When the band of the up-and-down vibration of H bonded to three Ru (one mode per cell) at the reacting site after the step Et* → CH2=CH2* + H* (earlier: Et is adsorbed alone) on bare Ru(0001) (1.0 nm² cell) is calculated with rev-vdW-DF2 (remark: not checked against measurements; the product may have lower forms), the surface-normal component of the infrared intensity per cell is 0.1 km/mol.

When the band of the bend of OH bonded to Si (mixed with the Si-O stretch of OH bonded to Si; motion of the slab's own bonds; the lower in wavenumber of 2 such; one mode per cell) at the reacting site before the step O-SiMe3* + Sn(NMe2)4 → O-Sn(NMe2)3* + SiMe3(NMe2) (earlier: SiMe3(NMe2) binds at O-H and loses NMe2 as HNMe2) on (101)-oriented alpha-cristobalite SiO2 with 4.9 Q3 Si-OH surface sites per nm² (slab model with a cell area of 1.6 nm²) is calculated with PBEsol (remark: not checked against measurements; rough, from few k-points), the IIR per cell (in-plane, x + y) is 77 km/mol.

We ran rev-vdW-DF2 on the band of the bend of SiH bonded to three Si (2 modes per cell) beside the reacting site before the step SbH3(g) → SbH2* + H* (at two bonded surface atoms (bare Si and bare Si)) on otherwise H-covered Si(110) (1.3 nm² cell) (remark: not checked against measurements) and found that its surface-normal component of the infrared intensity per cell is 1.1 km/mol.

We ran PBEsol on the band of the bend of OH bonded to Ga and In (mixed with the C-C stretch of CH3 bonded to C; the higher in wavenumber of 2 such; 2 modes per cell) at the reacting site after the step O-H* + Si(OEt)4 → O-Si(OEt)3* + EtOH on amorphous InGaZnO4 surface model (OH coverage = 6.9 nm⁻²) (slab model with a cell area of 1.2 nm²) (remark: not checked against measurements; one small patch, and a learned potential made the glass; the product may have lower forms; rough, from few k-points) and found that its IIR per cell (in-plane, x + y) is 190 km/mol.